Q: What does PBE0-D3(BJ) give for the gas-phase reaction ZnCl(OSiH3) → Zn(OSiH3) + Cl?
A: The Zn-Cl distance to the leaving ligand in the reactant is 2.059 Å, the total Wiberg-Mayer bond order to the leaving ligand is 0.54, the relaxed force constant of the bond that breaks is 277 N/m, the Bader charge on the leaving ligand in the reactant is -0.55 e and the electronic dissociation energy to unrelaxed fragments is 438 kJ/mol.